r2SCAN predicts that LaIrSi in P4/nmm has a distance between the nearest iridium and silicon atoms of 2.43 Å and a distance between the nearest lanthanum and silicon atoms of 3.11 Å.
r2SCAN predicts that MnNi7Sb2As2 in I4/mmm has a distance between the nearest nickel and arsenic atoms of 2.30 Å, a distance between the nearest manganese and nickel atoms of 2.53 Å, a d_NN(Ni–Ni) of 2.53 Å and a distance between the nearest nickel and antimony atoms of 2.58 Å.
r2SCAN gives Na2LiPt2O6 in C2/m a distance between the nearest platinum and oxygen atoms of 2.00 Å, a distance between the nearest lithium and oxygen atoms of 2.08 Å and a distance between the nearest sodium and oxygen atoms of 2.35 Å.
r2SCAN predicts that TiTaNbPd in F-43m has a distance between the nearest tantalum and niobium atoms of 2.78 Å, a distance between the nearest titanium and niobium atoms of 2.78 Å and a distance between the nearest titanium and palladium atoms of 2.78 Å.
r2SCAN predicts that Cu2RhF6 in Pnnm has a distance between the nearest copper and fluorine atoms of 1.96 Å and a distance between the nearest rhodium and fluorine atoms of 2.00 Å.
r2SCAN predicts that Ni5InSe8 in F-43m has a distance between the nearest nickel and selenium atoms of 2.39 Å and a distance between the nearest indium and selenium atoms of 2.53 Å.
r2SCAN predicts that La2Fe2B2C in C2/m has a distance between the nearest iron and carbon atoms of 1.80 Å, a distance between the nearest iron and boron atoms of 2.02 Å and a distance between the nearest lanthanum and carbon atoms of 2.62 Å.
r2SCAN gives MgZnSi2O6 in Pbca a distance between the nearest silicon and oxygen atoms of 1.61 Å, a distance between the nearest zinc and oxygen atoms of 1.93 Å and a distance between the nearest magnesium and oxygen atoms of 2.03 Å.
r2SCAN gives Y2RhPdGa4 in Amm2 a d_NN(Ga–Ga) of 2.56 Å, a distance between the nearest rhodium and gallium atoms of 2.61 Å, a distance between the nearest palladium and gallium atoms of 2.63 Å, a distance between the nearest yttrium and rhodium atoms of 2.90 Å and a distance between the nearest yttrium and palladium atoms of 2.91 Å.
r2SCAN+U gives MnIn2TeO8 in Cmmm a distance between the nearest manganese and oxygen atoms of 1.85 Å, a distance between the nearest tellurium and oxygen atoms of 1.91 Å and a distance between the nearest indium and oxygen atoms of 2.08 Å.
r2SCAN+rVV10 gives C5H5CuN4 in Pca21 a distance between the nearest nitrogen and hydrogen atoms of 1.01 Å, a distance between the nearest carbon and hydrogen atoms of 1.08 Å, a distance between the nearest carbon and nitrogen atoms of 1.17 Å and a distance between the nearest copper and carbon atoms of 1.86 Å.
r2SCAN gives Sc8Fe2Rh in C2/m a distance between the nearest scandium and rhodium atoms of 2.53 Å and a distance between the nearest scandium and iron atoms of 2.61 Å.
r2SCAN gives GaHfTa2N2 in P63/mmc a distance between the nearest tantalum and nitrogen atoms of 2.20 Å, a distance between the nearest hafnium and nitrogen atoms of 2.21 Å and a distance between the nearest gallium and tantalum atoms of 2.81 Å.
r2SCAN+U predicts that AgCoCrF6 in P-31c has a distance between the nearest chromium and fluorine atoms of 1.92 Å, a distance between the nearest cobalt and fluorine atoms of 2.05 Å and a distance between the nearest silver and fluorine atoms of 2.45 Å.
r2SCAN gives SrGeTeO6 in P312 a distance between the nearest germanium and oxygen atoms of 1.90 Å, a distance between the nearest tellurium and oxygen atoms of 1.93 Å and a distance between the nearest strontium and oxygen atoms of 2.54 Å.
r2SCAN+U gives Na2MnGeF6 in R3 a distance between the nearest manganese and fluorine atoms of 2.12 Å, a distance between the nearest germanium and fluorine atoms of 2.16 Å and a distance between the nearest sodium and fluorine atoms of 2.20 Å.